Computed values

We ran vdW-DF3-opt2 on the (100) surface of Cu8Al3 (space group C2/m) (11.9 Å film) and found that its work function is 4.68 eV.

When the Ga2PdPtZr2(11-20) surface (space group P-6m2) (11.2 Å thick film) is calculated with DFT-LDA, the work function is 4.79 eV.

When a free-standing 2D crystal of TiSe2 (titanium diselenide) (space group R-3m) (thickness 1 layer) is calculated with rVV10 (remark: doubtful), the work function is 5.42 eV.

We ran HSE12s on the (10-10) surface of CoPt2Ni3 (space group P-3m1) (6.8 Å film) and found that its work function is 4.71 eV.

We ran HSE12s on the TiNi(0 0 1) surface (space group P21/m) (9.3 Å thick film) and found that its work function is 4.07 eV.

We ran GGA-PBEsol on the Sn2NiAuPd(11-20) surface (space group P3m1) (4.4 Å thick film) and found that its work function is 4.67 eV.

We ran r2SCAN+SOC on the Al2IrTi(1 0 0) surface (space group I-4m2) (11.7 Å thick film) and found that its work function is 4.38 eV.

When the Hf5C4N(1 0 0) surface (space group I4/m) (10.9 Å thick film) is calculated with GGA-PBEsol, the work function is 3.57 eV.

We ran HSE12 on the MoPAs(1 1 0) surface (space group C2/m) (8.9 Å thick film) and found that its work function is 4.86 eV.

When the Ni4CaGe6(1 0 0) surface (space group I-42m) (9.4 Å thick film) is calculated with HSE, the work function is 4.49 eV.

When the VHfCr2N4(11-20) surface (space group R3m) (4.5 Å thick film) is calculated with GGA-PBEsol, the work function is 3.98 eV.

We ran DFT-LDA on the (001) surface of VNbO4 (space group P2/c) (10.0 Å film) and found that its work function is 4.86 eV.

When the half-Heusler IrTaGe(1 1 0) surface (6.3 Å thick film) is calculated with r2SCAN+D3(BJ), the work function is 4.44 eV.

We ran HSE on the Ag2PO4(0 0 1) surface (space group Fddd) (5.9 Å thick film) and found that its work function is 8.26 eV.

We ran r²SCAN on the (100) surface of SrAu2Zn2 (space group I4/mmm) (8.4 Å film) and found that its work function is 3.64 eV.

We ran HSE on the (0 0 1) facet of PuB12 (plutonium dodecaboride) (space group Fm-3m) (3.7 Å thick film) and found that its work function is 5.96 eV.

When the (11-20) surface of CaHg2 (space group P6/mmm) (9.8 Å film) is calculated with GGA-PBEsol, the work function is 3.87 eV.

When the MoWVGe6(1 0 0) surface (space group Fmm2) (9.3 Å thick film) is calculated with r2SCAN+rVV10, the work function is 4.39 eV.

When the AlPd6Ba2Sb(11-20) surface (space group R-3m) (6.8 Å thick film) is calculated with r2SCAN+SOC (remark: doubtful: the cells may differ in a second way, such as a distortion that only some of them made, so their differences needn't come from the stated change), the work function is 3.85 eV.

We ran HSE on a (010) film of AuAsTe (about 8 Å thick (on the ordered crystal's own axes), with P for the outermost As) and found that its work function is 4.90 eV.

We ran r²SCAN on the (10-10) facet of Zr2Si (dizirconium silicide) (space group P-62m) (6.3 Å thick film) and found that its work function is 3.71 eV.

We ran HSE on the (001) surface of Ir5Al6 (space group Immm) (12.7 Å film) and found that its work function is 4.80 eV.

When the (11-20) surface of Hf4AuGeN2 (space group P-6m2) (4.8 Å film) is calculated with GGA-PBEsol, the work function is 3.52 eV.

When the (100) surface of Hf2CN (space group P4/nmm) (4.8 Å film) is calculated with r²SCAN, the work function is 3.43 eV.

When the (100) surface of Ru3Ir (space group Pmmn) (4.3 Å film) is calculated with MS-B86bl, the work function is 4.98 eV.

When a (111) film of PdIn2 (about 7 Å thick) is calculated with GGA-PBEsol, the work function is 4.18 eV.

We ran HSE on the ZnLa3N(11-20) surface (space group R-3c) (7.0 Å thick film) and found that its work function is 2.25 eV.

We ran r2SCAN+SOC on the Pt5Ti(1 0 0) surface (space group Cmmm) (5.8 Å thick film) and found that its work function is 5.13 eV.

When the MoTa(1 1 0) surface (space group I4/mmm) (4.8 Å thick film) is calculated with r²SCAN, the work function is 3.65 eV.

When the Ni5Si(10-10) surface (space group P-62m) (7.3 Å thick film) is calculated with HSE, the work function is 4.51 eV.

When the ordered Mg2PtIn0.5Al0.5(11-20) surface (space group P-6m2) (6.7 Å thick film) is calculated with HSEsol, the work function is 4.14 eV.

We ran HSE on the AlRu3Ta4(1 1 0) surface (space group P4/mmm) (4.2 Å thick film) and found that its work function is 4.37 eV.